At the HISS+SOC level, the (100) surface of BaPd2Sn2 [P4/nmm] (7.1 Å film) (remark: doubtful: it includes the strain energy of another functional's geometry) shows a surface energy of 0.80 J/m2. According to r2SCAN, the (100) surface of SrZn3 [C2/m] (10.6 Å film) has a surface energy of 0.69 J/m2. According to PET-OMat-S (machine-learned potential), the (110) surface of W5RuIr4 [P4/mmm] (7.8 Å film) has a surface energy of 3.23 J/m2. According to SevenNet-l3i5 (machine-learned potential), the GaO4Rh(110) surface [#109] (11.2 Å thick layer) has a surface energy of 0.88 J/m2. At the PBEsol level, the Al4Ge2NiY(11-20) surface [#166] (8.1 Å thick layer) shows a surface energy of 1.41 J/m2. At the r2SCAN+D3(BJ) level, the Al2Ir2La(100) surface [#129] (6.4 Å thick layer) shows a surface energy of 1.91 J/m2. According to PET-OMat-S (machine-learned potential), the (100) surface of ScGeSe [P4/nmm] (9.2 Å film) has a surface energy of 0.98 J/m2. According to PBEsol, the AsNV2(11-20) surface [#194] (7.6 Å thick layer) has a surface energy of 1.85 J/m2. According to HSE06, the AuBiMg2Pd4(11-20) surface [#166] (4.5 Å thick layer) (remark: doubtful: it includes the strain energy of another functional's geometry) has a surface energy of 0.93 J/m2. At the PET-OMat-S (machine-learned potential) level, the (10-10) surface of PdNiIn3 [P-3m1] (7.7 Å film) shows a surface energy of 0.98 J/m2. At the PBEsol level, the Ag2O2Pd(110) surface [#12] (11.3 Å thick layer) shows a surface energy of 1.33 J/m2. At the SevenNet-l3i5 (machine-learned potential) level, the IrLaRhSb2(100) surface [#129] (9.1 Å thick layer) shows a surface energy of 0.66 J/m2. According to HSE06, the Al2In2N3P(11-20) surface [#156] (6.8 Å thick layer) (remark: doubtful: it includes the strain energy of another functional's geometry) has a surface energy of 0.41 J/m2. According to r2SCAN, the FrI2K(10-10) surface [#166] (12.0 Å thick layer) has a surface energy of 0.23 J/m2. At the r2SCAN+SOC level, the As6Ca3Hf2Y(010) surface [#12] (11.9 Å thick layer) (remark: doubtful: it includes the strain energy of another functional's geometry) shows a surface energy of 1.15 J/m2. According to BEEF-vdW, the La2N4W(001) surface [#70] (13.1 Å thick layer) (remark: doubtful: it includes the strain energy of another functional's geometry) has a surface energy of 0.99 J/m2. According to r2SCAN, the triclinic CuO4W(110) surface (10.3 Å thick layer) (remark: not the ground state) has a surface energy of 0.86 J/m2. At the vdW-DF-cx level, the AlCaGaIr(001) surface [#12] (7.1 Å thick layer) (remark: doubtful: it includes the strain energy of another functional's geometry) shows a surface energy of 1.31 J/m2. According to optB88-vdW, the PPd6Sb2(10-10) surface [#189] (6.0 Å thick layer) (remark: doubtful: it includes the strain energy of another functional's geometry) has a surface energy of 0.81 J/m2. According to SevenNet-0+D3(BJ) (machine-learned potential), the CuGd3O6(110) surface [#2] (11.8 Å thick layer) (remark: doubtful: the cells may differ in a second way, such as a distortion that only some of them made, so their differences needn't come from the stated change) has a surface energy of 1.08 J/m2. At the WC level, the (10-10) surface of NaSrBi [P-62m] (14.4 Å film) shows a surface energy of 0.70 J/m2. At the r2SCAN level, the ordered Sn0.2Ge0.8S0.4Se0.6(11-20) surface [#160] (5.9 Å thick layer) (remark: doubtful: it includes the strain energy of another functional's geometry) shows a surface energy of 0.30 J/m2. According to LDA, the AlCZr2(11-20) surface [#166] (9.9 Å thick layer) (remark: doubtful: it includes the strain energy of another functional's geometry) has a surface energy of 2.37 J/m2. According to PET-OMat-S (machine-learned potential), the (001) surface of MgPd2 [Pnma] (16.2 Å film) has a surface energy of 1.28 J/m2.